Within SevenNet-l3i5 (machine-learned potential), orthorhombic zinc metagermanate (ZnGeO3) (Amm2) (uniaxial [010] strain of +3%, laterally clamped) is found to have an energy relative to the unstrained cell of 9.125 meV/atom and a uniaxial stress, positive in tension of 6.470 GPa.
tetragonal BSi2P (I-42d) was studied in PBEsol on HSE06 bands with spin–orbit coupling, where its electron mobility at 300 K (mean over directions) equals 896.2 cm²/(V s), its electron mobility at 300 K (in the basal plane) equals 1259 cm²/(V s), its electron mobility at 300 K (along c) equals 170.2 cm²/(V s), its hole mobility at 300 K (mean over directions) equals 686.4 cm²/(V s), its hole mobility at 300 K (in the basal plane) equals 667.3 cm²/(V s) and its hole mobility at 300 K (along c) equals 724.6 cm²/(V s).
Within PBEsol, monoclinic CaLaAgTe3 (P21/m) (remark: doubtful) is found to have a mean electronic relative permittivity of 10.05, a mean lattice thermal conductivity at 300 K of 1.412 W/(m K), a mean lattice thermal conductivity at 300 K with a single isotope of each element of 1.423 W/(m K) and a long-wavelength refractive index (mean over directions) of 3.170.
Within r2SCAN, tetragonal NiAl4Si (P4/mmm) is found to have a density of 3.318 g/cm³, a mean distance to the nearest neighbour of 2.453 Å, a lattice constant a of 4.037 Å, a lattice constant c of 5.978 Å and a mean distance from the Ni site to its 8 nearest neighbours of 2.423 Å.
Within r2SCAN+SOC, rhombohedral Mo2Ru4AgAl (R-3m) is found to have a density of states within about 0.2 eV of the Fermi level of 0.304 states/eV per atom.
tetragonal AlB2P2As (I-4m2) (biaxial ε∥ = +3%, (100) plane) was studied in r2SCAN+D4, where its calculated band gap equals 0.66 eV.
tetragonal Rh2AgZn3 (P4/mmm) was studied in PBEsol, where its phonon-limited resistivity at 300 K equals 5.9 μΩ cm.
NaInS2 (P3m1) was studied in PBEsol, where its energy of formation equals -0.84 eV/atom.
Within PBEsol, tetragonal Li2MgSnSe4 (I-4) is found to have an elastic constant C13 of 28.89 GPa, an elastic constant C33 of 43.48 GPa, an elastic constant C44 of 18.56 GPa, a Poisson's ratio (Hill average) of 0.334, a longitudinal speed of sound in a polycrystal of 3.527 km/s and a transverse speed of sound in a polycrystal of 1.761 km/s.
Within r2SCAN, tetragonal LaScGa2 (P4/mmm) is found to have an energy of formation of -0.65 eV/atom.
Within HSE06+BSE, monoclinic calcium metavanadate (CaV2O6) (C2/m) (ε_[001] = -0.5%, uniaxial) is found to have a binding energy of the lowest direct exciton of 1.806 eV, an energy of the lowest bright exciton of 2.702 eV and a refractive index at 589 nm with excitons of 2.130.
Within PBEsol, orthorhombic SrCuZn2Sn (Imm2) (in the SrAuZn2Sn lattice) is found to have an electron-phonon coupling constant λ of 0.585 and an electrons' mean free path at 300 K of 5.856 nm.
Within PBEsol on HSE06 bands with spin–orbit coupling, rhombohedral CdAlAsSe (R3m) is found to have an electron mobility at 300 K (mean over directions) of 1233 cm²/(V s), an electron mobility at 300 K (in the basal plane) of 1181 cm²/(V s), an electron mobility at 300 K (along c) of 1338 cm²/(V s), an electron mobility at 300 K (in the strained plane, on average) of 1181 cm²/(V s), an electron mobility at 300 K (normal to the strained plane) of 1338 cm²/(V s) and a hole mobility at 300 K (mean over directions) of 138.7 cm²/(V s).
rhombohedral Pb2Hg2Se3Te (R3m) was studied in r2SCAN, where its mean electron mass equals 0.15 m_e.
Within LDA, hexagonal CoBi (P63/mmc) is found to have an elastic Debye temperature of 293.0 K.
monoclinic Al3GaSiO8 (Cm) was studied in r2SCAN, where its mean electron mass equals 0.39 m_e.